formula; space group; case; functional; remark; result
tetragonal LaMn2GeP; I4mm, tetragonal; -; r2SCAN+SOC; -; "m_L(Mn) with spins along the c direction 0.009 μ_B; local orbital moment on Mn for spin quantisation along the a axis 0.013 μ_B"
orthorhombic Cu2CdGeSe2S2; Fmm2, orthorhombic; -; r²SCAN; -; "Cu root mean square displacement (1D RMSD) at 298 K 0.133 Å; Cd root mean square displacement (1D RMSD) at 298 K 0.126 Å; Ge root mean square displacement (1D RMSD) at 298 K 0.091 Å; Se root mean square displacement (1D RMSD) at 298 K 0.102 Å; S root mean square displacement (1D RMSD) at 298 K 0.101 Å"
rhombohedral Ti2Cr3Fe; R-3m, rhombohedral; -; r2SCAN+SOC; -; "titanium orbital moment m_orb for the [1 −1 0.18] spin direction -0.003 μ_B; chromium orbital moment m_orb for the [1 −1 0.18] spin direction -0.009 μ_B; iron orbital moment m_orb for the [1 −1 0.18] spin direction 0.031 μ_B; titanium orbital moment m_orb for the [−0.39 0.39 1] spin direction -0.007 μ_B; chromium orbital moment m_orb for the [−0.39 0.39 1] spin direction -0.007 μ_B; iron orbital moment m_orb for the [−0.39 0.39 1] spin direction 0.029 μ_B"
orthorhombic AgCuIrO4; Imma, orthorhombic; 193Ir Mössbauer resonance; r²SCAN; -; "QS(Ir) 2.68 mm/s; V_zz(Ir) 16.0 ×10²¹ V/m²; Ir-site field-gradient asymmetry parameter 0.74"
monoclinic lanthanum tantalate; -; cobalt dopant on a tantalum site; r2SCAN with HSE06 band edges; -; "double acceptor level (-1/-2) above E_v 2.12 eV; double acceptor level (-1/-2) below E_c 2.90 eV; triple acceptor level (-2/-3) above E_v 2.89 eV; triple acceptor level (-2/-3) below E_c 2.14 eV; transition level (-3/-4) above E_v 4.90 eV; transition level (-3/-4) below E_c 0.13 eV"
monoclinic Cs6Br5; C2/m, monoclinic; -; r2SCAN+rVV10; -; "convex hull distance ΔE_hull 54 meV per atom; cohesive energy per atom 2.92 eV/atom; density ρ 3.49 g/cm³"
thallium(0001) on top of Sr-terminated strontium hafnate (010); -; -; r2SCAN+rVV10; -; equilibrium interfacial distance d_0 2.95 Å
CaHfZn; P4/nmm; -; r²SCAN; -; "N_3d(E_F) of Ca in states/(eV·Ca atom) 0.51; N_5d(E_F) of Hf in states/(eV·Hf atom) 0.90; N_3d(E_F) of Zn in states/(eV·Zn atom) 0.011"
double perovskite Ba2CaTeO6; -; potassium dopant on a barium site; DD-RSH-CAM; further charges may be stable; "donor level (+1/0) above E_v 1.36 eV; donor level (+1/0) below E_c 5.53 eV"
orthorhombic Mg2(PO4)Cl; Pna21, orthorhombic; -; r²SCAN; signs depend on the cell's orientation; linear EO (Pockels) coefficient r13 -0.03 pm/V
SrTm2O4; Pnma; -; r²SCAN; -; m_pol (holes) 8.7 m_0
Ca(OH)Cl; P63mc; H vacancy, in the growth that favours it most; r2SCAN with HSE06 band edges; -; "E_form at the VBM (q = +3) 0.48 eV; E_form at the VBM (q = +2) 0.14 eV; E_form at the VBM (q = +1) 0.06 eV; E_form at the VBM (q = 0) 1.42 eV; E_form at the VBM (q = -1) 4.21 eV"